When iodine-assisted abstraction BH3* + I* → BH2* + HI* on Mo(321) precovered with 6.3 I per nm² (slab cell with a surface area of 1.11 nm²) is calculated with optB88-vdW//rev-vdW-DF2 (remark: the same calculation in rev-vdW-DF2 missed its lab check on clean surfaces' barriers; the barrier may be too high, as the path starts above the reactants' lowest state; the layer rearranges into a higher form than its reference, and a lower one may exist), the activation energy relative to the separately adsorbed reactants is 2.31 eV and the transition-state destabilization relative to the clean surface, both energies referenced to the gas (positive = less stable) is 1.25 eV.